InNi2Sc4Si4 (C2/m) by r²SCAN → unscreened plasma energy of free electrons 2.04 eV, least unscreened plasma energy over polarisations 1.56 eV, lowest plasmon 16.34 eV, sunlight absorbed by an opaque piece 48 %, daylight through a 10 nm film 26 %, width of hyperbolic range 0.00 eV
HfTiMn2 (P4/mmm) by r²SCAN → unscreened plasma energy of free electrons 5.89 eV, least unscreened plasma energy over polarisations 5.83 eV, lowest plasmon 17.10 eV, sunlight absorbed by an opaque piece 42 %, daylight through a 10 nm film 40 %, width of hyperbolic range 0.00 eV
WTi (P4/nmm) by r²SCAN → unscreened plasma energy of free electrons 5.21 eV, least unscreened plasma energy over polarisations 4.28 eV, lowest plasmon 14.80 eV, sunlight absorbed by an opaque piece 41 %, daylight through a 10 nm film 19 %, width of hyperbolic range 0.00 eV
InAgPdTi (F-43m) by r²SCAN → unscreened plasma energy of free electrons 3.28 eV, lowest plasmon 11.99 eV, sunlight absorbed by an opaque piece 49 %, daylight through a 10 nm film 30 %, mean interband ε2 from 800 to 2500 nm 31
ZnPd2Y4 (R-3m) by r²SCAN → unscreened plasma energy of free electrons 3.38 eV, lowest plasmon 11.39 eV, plasmonic quality −ε1/ε2 at 633 nm 0.52, sunlight absorbed by an opaque piece 40 %, daylight through a 10 nm film 48 %, width of hyperbolic range 0.00 eV
Sc2PtZn3 (Fmmm) by r²SCAN → unscreened plasma energy of free electrons 4.25 eV, least unscreened plasma energy over polarisations 3.33 eV, lowest plasmon 7.37 eV, plasmonic quality −ε1/ε2 at 633 nm 0.53, sunlight absorbed by an opaque piece 38 %, daylight through a 10 nm film 35 %
Cu3Ni (Cmmm) by r²SCAN → unscreened plasma energy of free electrons 6.05 eV, least unscreened plasma energy over polarisations 5.95 eV, lowest plasmon 10.58 eV, plasmonic quality −ε1/ε2 at 633 nm 0.72, sunlight absorbed by an opaque piece 30 %, daylight through a 10 nm film 26 %
RhTiZr (Imma) by r²SCAN → unscreened plasma energy of free electrons 3.35 eV, least unscreened plasma energy over polarisations 3.24 eV, lowest plasmon 9.63 eV, plasmonic quality −ε1/ε2 at 633 nm 0.00, sunlight absorbed by an opaque piece 40 %, daylight through a 10 nm film 18 %
LaY4S5 (Immm) by r²SCAN → unscreened plasma energy of free electrons 6.11 eV, least unscreened plasma energy over polarisations 5.94 eV, lowest plasmon 2.97 eV, width of clear window above plasmon 0.00 eV, plasmonic quality −ε1/ε2 at 633 nm 3.0, sunlight absorbed by an opaque piece 25 %
Zn3Cu (Pmmn) by r²SCAN → unscreened plasma energy of free electrons 9.13 eV, least unscreened plasma energy over polarisations 8.91 eV, lowest plasmon 12.45 eV, sunlight absorbed by an opaque piece 25 %, daylight through a 10 nm film 17 %, width of hyperbolic range 0.00 eV
Ba2SrCaAu (P4/mmm) by r²SCAN → unscreened plasma energy of free electrons 2.44 eV, least unscreened plasma energy over polarisations 2.29 eV, lowest plasmon 3.80 eV, width of clear window above plasmon 0.00 eV, plasmonic quality −ε1/ε2 at 633 nm 1.3, sunlight absorbed by an opaque piece 37 %
PtSn5 (I4/mcm) by r²SCAN → unscreened plasma energy of free electrons 4.74 eV, least unscreened plasma energy over polarisations 4.57 eV, lowest plasmon 14.22 eV, plasmonic quality −ε1/ε2 at 633 nm 0.48, sunlight absorbed by an opaque piece 27 %, daylight through a 10 nm film 13 %